First-principles data

Crystal; Symmetry; Case; Theory; Result
Zr3NbN; Pm-3m; partner: Mg(0001), face: (1 1 1); r2SCAN; "work of adhesion Wad on Mg(0001) (r2SCAN) 2.51 J m⁻²; adhesion-to-cohesion ratio for contact with magnesium (0001) at the r²SCAN level 2.06"
B3Ho; Pmc2_1, no. 26; partner: Mg(0001); r2SCAN; work of adhesion Wad on Mg(0001) (r2SCAN) 2.12 J m⁻²
NReTi2; R-3m, no. 166; partner: Mg(0001); r2SCAN; "work of adhesion Wad on Mg(0001) (r2SCAN) 1.68 J m⁻²; adhesion-to-cohesion ratio for contact with magnesium (0001) at the r²SCAN level 1.38; interface energy γ_int with the (0001) face of magnesium from r²SCAN 0.65 J m⁻²"
TaNbCH; P3m1, no. 156; -; r2SCAN; "work of adhesion Wad on Mg(0001) (r2SCAN) 3.01 J m⁻²; adhesion-to-cohesion ratio for contact with magnesium (0001) at the r²SCAN level 2.46"
Sc2NbWC3H; R3m, no. 160; -; r2SCAN; "work of adhesion Wad on Mg(0001) (r2SCAN) 2.03 J m⁻²; adhesion-to-cohesion ratio for contact with magnesium (0001) at the r²SCAN level 1.66"
Ba3BrN2Th; R3m, no. 160; partner: Mg(0001); r2SCAN; work of adhesion Wad on Mg(0001) (r2SCAN) 1.31 J m⁻²
stage-1 rubidium graphite; -; partner: Mg(0001); r2SCAN; work of adhesion Wad on Mg(0001) (r2SCAN) 0.38 J m⁻²
AlOSc2; P6_3/mmc, no. 194; partner: Mg(0001), face: (0 0 1); r2SCAN; "work of adhesion Wad on Mg(0001) (r2SCAN) 2.41 J m⁻²; adhesion-to-cohesion ratio for contact with magnesium (0001) at the r²SCAN level 1.97"
Sc3MgO; Pm-3m; partner: Mg(0001); r2SCAN; "work of adhesion Wad on Mg(0001) (r2SCAN) 1.97 J m⁻²; adhesion-to-cohesion ratio for contact with magnesium (0001) at the r²SCAN level 1.61"
LiC6; P6/mmm; partner: Mg(0001); r2SCAN; "work of adhesion Wad on Mg(0001) (r2SCAN) 0.97 J m⁻²; adhesion-to-cohesion ratio for contact with magnesium (0001) at the r²SCAN level 0.79"
Hf3NTa; Pm-3m, no. 221; partner: Mg(0001); r2SCAN; "work of adhesion Wad on Mg(0001) (r2SCAN) 2.27 J m⁻²; adhesion-to-cohesion ratio for contact with magnesium (0001) at the r²SCAN level 1.86"
PaNi2OsBe2; Cmmm; partner: Mg(0001); r2SCAN; "work of adhesion Wad on Mg(0001) (r2SCAN) 2.25 J m⁻²; adhesion-to-cohesion ratio for contact with magnesium (0001) at the r²SCAN level 1.84"